Calculated properties

Within r2SCAN+rVV10, the reaction OH* + H* → O* + H2(g) (elimination from an adsorbed fragment; the group's H leaves with the other site's H) at two bonded surface atoms (In-OH and N-H) on otherwise clean InN(10-10) (1.61 nm² cell) (remark: not checked against measurements; a spin crossing wasn't calculated; its electronic state is in doubt; the path's product lies well above the lowest; the surface rearranged as it relaxed) is found to have a reverse barrier height with respect to the products in their adsorbed state of 0.26 eV.
Within r²SCAN, a Zn atom (bonded to 4 O; 3.74 Å from the defect) at an O vacancy with one H 3.1 Å away (charge -1; as H on metal; the missing O was bonded to 1 Ga and 2 Zn; the metals nearest to the vacant site are Zn at 1.6 Å, Ga at 1.6 Å, Zn at 2.2 Å, Zn at 2.6 Å and In at 3.3 Å) in amorphous 2:1:1 indium-gallium-zinc oxide (remark: not checked against measurements; a learned potential made the glass; the structure isn't a minimum in HSE06; it may ionize in a larger cell; metals trap two of the electrons, and in HSE06 such forms are almost never as stable as charge +1; without the cell's charged background, about 0.2 eV higher per unit of positive charge; with the core hole its sign may differ) is found to have an initial-state zinc 1s core-electron binding energy minus its mean value in the film without defects of 0.20 eV and a Zn 1s binding energy shift in the initial-state approximation, relative to the same atom without the defect of 0.03 eV.
Within r²SCAN, a Zn atom (bonded to 4 O; 3.26 Å from the defect) at an O vacancy holding two H (charge 0; as two H on metals; the missing O was bonded to 4 Zn; nearest metals Zn at 1.6 Å, Zn at 2.1 Å, Zn at 2.1 Å, Zn at 2.7 Å and Zn at 3.5 Å) in Ga-Zn-O in the amorphous phase (Ga:Zn at. ratio 1:5) (remark: such values missed their lab check; a learned potential made the glass; includes a lasting rearrangement of the glass; the sign means little, as η is near 1) is found to have a ⁶⁷Zn quadrupolar coupling constant C_Q of -12.5 MHz and a quadrupole asymmetry parameter η of 0.99.
CHCHCHC on O/Ir(111) at an O precoverage of 5.8 atoms/nm² (surface cell area 1.03 nm²) was studied in rev-vdW-DF2, where its shortest C–Ir bond length between adsorbate and surface equals 1.96 Å, its longest carbon-carbon bond length in the adsorbate equals 1.45 Å and its intramolecular C–H bond length of the adsorbed species equals 1.10 Å.
Within transition-state theory with Eckart tunneling on ωB97M-V//ωB97X-D3(BJ), the gas-phase protolysis Cu(iPr-amd) + (CH3)3CNH2 → Cu((CH3)3CNH) + HiPr-amd (HiPr-amd: N,N'-diisopropylacetamidine, iPr-amd: N,N'-diisopropylacetamidinate) (remark: this method missed its lab check on rates; in ωB97M-V at 300 °C it's limited by the products' separation, so only an upper bound; overstated, as the saddle lies below the reactants; the pair may be trapped as a complex) is found to have a decadic logarithm of the fraction of reactive collisions in the infinite-pressure limit at 100 °C of -8.8, a decadic logarithm of the fraction of reactive collisions in the infinite-pressure limit at 200 °C of -6.7, a decadic logarithm of the fraction of reactive collisions in the infinite-pressure limit at 300 °C of -5.4 and a decadic logarithm of the fraction of reactive collisions in the infinite-pressure limit at 400 °C of -4.5.
interstitial H in amorphous In-Mg oxide (In:Mg = 5:1) (charge -1, as a hydroxyl whose O is bonded to In at 2.20 Å, In at 2.22 Å, In at 2.33 Å, with the next O 1.72 Å from H) was studied in r²SCAN (remark: a learned potential made the glass; this method's wavenumbers just missed their lab check), where its O-H stretching vibration wavenumber without anharmonic correction equals 3166 1/cm, its O–H distance equals 0.992 Å and its Bader net charge on hydrogen equals 0.61 e.
Vacancy-assisted Ta migration in hexagonal NbN [P-6m2] (Nb-site substitutional–vacancy pair, vacancy also on the Nb site) was studied in r²SCAN, where its Bader charge on Ta at the saddle point equals 1.83 e, its m_Ta at the TS equals 0.02 Bohr magnetons, its relaxation volume ΔV_rel at the transition state equals -2.2 Å3 and its nearest tantalum-nitrogen distance at the transition state equals 2.14 Å.
Within r2SCAN on HSE06 geometries, a substitutional Ru impurity at the Ti site (Ru_Ti) in rutile TiO2 (charge +3, spin 1/2, about Cs symmetry, nucleus: O with 1 Ru at 1.74 Å and 2 Ti at 2.19 to 2.20 Å, 1.74 Å from the atom with the most spin) (remark: in a test radical the isotropic part was over 25% off the all-electron value) is found to have an isotropic hyperfine interaction with the oxygen-17 nucleus of -0.50 MHz and an anisotropic part b of the ¹⁷O hyperfine interaction (A∥ = a_iso + 2b) of 0.49 MHz.